Q: What does DFT-LDA give for MgCoGe [P4/nmm]?
A: The V/N is 14.7 Å³/atom.

Task: estimate the WC result for SrLaAgGe [F-43m].
Answer: V/N 26.5 Å³/atom

Q: What does SOGGA11 give for Au₂Cu₂SnSb [I4mm]?
A: The V/N is 18.8 Å³/atom.

Q: What does BLYP give for Ba2NF [R-3m] (+0.8% biaxial strain in the (0001) plane)?
A: The V/N is 24.6 Å³/atom.